Calculated properties

When orthorhombic Co4IrNiAl2 (No. 65) is calculated with r2SCAN-L, the calculated bandgap is 0.00 eV.

When BiGaO3 (R-3c) is calculated with HSE06, the calculated bandgap is 3.53 eV.